## In2B4N5As (Cm, no. 8)
rVV10 results
remark: doubtful
density of states within about 0.4 eV of the Fermi level: 0.122 states/eV per atom

## CoRuMo2Ta4 (R-3m, no. 166), (0001) plane strained biaxially by -1%
MACE-MPA-0 (machine-learned potential) results
volume: 15.8 Å³/atom

## CsPbSnCl5 (Fmmm)
MACE-MPA-0 (machine-learned potential) results
shear modulus (Hill average): 5.38 GPa
Young's modulus (Hill average): 13.65 GPa
Poisson's ratio (Hill average): 0.268
longitudinal speed of sound in a polycrystal: 2.074 km/s
transverse speed of sound in a polycrystal: 1.167 km/s
elastic Debye temperature: 120.0 K

## ThCN (C2/m, no. 12), (100) plane strained biaxially by -2%
PBEsol results
static dielectric constant: 19.6

## NiPd2CoGe4 (Pm, no. 6), pressure: 6 GPa
MACE-MPA-0 (machine-learned potential) results
volume: 14.4 Å³/atom

## Ca2NH (P-3m1)
PBE results
lowest optical phonon at the zone centre (negative if imaginary): 172.7 cm⁻¹

## Ga3Ni5 (Cmmm, no. 65)
PBEsol results
formation energy: -0.42 eV/atom

## Hf4Se5Te3 (Cm, no. 8), Cm ordered phase, 54% dissimilar pairs
SevenNet-l3i5 (machine-learned potential) results
remark: doubtful: it includes the strain energy of another functional's geometry
energy relative to the Cm order with 33% unlike pairs: -3.770 meV/atom

## Sn2ScCuO6 (Amm2, no. 38)
HSE03 results
computed band gap: 1.69 eV

## SrCaFeNbO6 (F-43m)
PBEsol results
lattice constant a: 7.688 Å
density: 5.445 g/cm³
mean distance to the nearest neighbour: 2.056 Å

## IrNiGe2 (Pmn21)
PBEsol results
longest distance from Ge to its first shell of neighbours: 2.590 Å

## Ni3Pd2PtSi3 (Pm, no. 6), (001) plane strained biaxially by +1%
PBE results
volume: 13.3 Å³/atom

## CaSrPI (Pmm2, no. 25)
rSCAN results
electron effective mass: 0.35 m_e

## α-cristobalite GeO2 (P41212), -0.8% biaxial strain in the (001) plane
HSE06 results
computed band gap: 4.96 eV
lab value: unstrained GeO2 (rutile, P42/mnm): band gap 4.68 eV

## SnSi3CGe3 (Pm)
r²SCAN results
shortest distance from Sn to its first shell of neighbours: 2.263 Å
longest distance from Sn to its first shell of neighbours: 2.263 Å

## CdPbS2 (Cm, no. 8)
B3PW91 results
computed band gap: 0.77 eV

## TiHfSr2O6 (Amm2, no. 38), -3% (001) biaxial strain, out-of-plane dimension fixed
PBE results
remark: doubtful
electron effective mass: 1.96 m_e

## Hf2SiGeO8 (Imm2, no. 44)
SevenNet-0+D3(BJ) (machine-learned potential) results
volume: 10.6 Å³/atom

## CrTi2Hf3N6 (Pm, no. 6)
PBEsol results
mean distance from the Cr site to its 6 nearest neighbours: 2.125 Å

## TiSi3C3Sn (P3m1, no. 156)
LDA results
density of states within about 0.2 eV of the Fermi level: 0.397 states/eV per atom
largest spin moment on one atom: 0.000 μB

## W2Ta3C5 (C2/m, no. 12)
r²SCAN results
density: 14.80 g/cm³
mean distance to the nearest neighbour: 2.167 Å
lattice constant a: 9.907 Å
lattice constant b: 4.416 Å
lattice constant c: 7.000 Å
β of the conventional cell: 134.7 °

## ReHfS2Se2 (P-6m2, no. 187), (0001) plane strained biaxially by -2.4%
PBE+D3(BJ) results
density of states within about 0.2 eV of the Fermi level: 0.532 states/eV per atom

## Zr6AgGa2 (P-62m)
PBEsol results
remark: without LO-TO splitting
highest zone-center phonon: 228 cm-1

## BiInSe2 (R-3m, no. 166)
PET-OMat-S (machine-learned potential) results
formation energy: -0.39 eV/atom

## Nb2O5 (Cmmm), +1.6% uniaxial strain along [100], other dimensions held
PBEsol results
mean distance to the nearest neighbour: 1.942 Å
shortest distance from O to its first shell of neighbours: 1.909 Å
longest distance from O to its first shell of neighbours: 2.212 Å

## AgNaS (Pnma, no. 62), pressure: 8 GPa
LAK results
computed band gap: 1.11 eV

## spinel Co2CuSe4
PBE results
volume: 18.0 Å³/atom

## PtCr2O5 (Cmcm, no. 63)
PBE+U results
volume: 12.0 Å³/atom

## In4Te2SeS (P3m1, no. 156)
PBE+D3(BJ) results
elastic constant C44: 6.94 GPa
Poisson's ratio (Hill average): 0.294

## orthorhombic Cu2GeSe3 (Imm2, no. 44), (001) plane strained biaxially by -0.5%
r²SCAN results
density of states within about 0.2 eV of the Fermi level: 0.124 states/eV per atom

## CoIrPt2CuAl5 (Pm)
SevenNet-0 (machine-learned potential) results
volume: 13.7 Å³/atom

## ZnCdMg2Te4 (Cm, no. 8)
MACE-MPA-0 (machine-learned potential) results
remark: without LO-TO splitting
highest zone-center phonon: 247 cm-1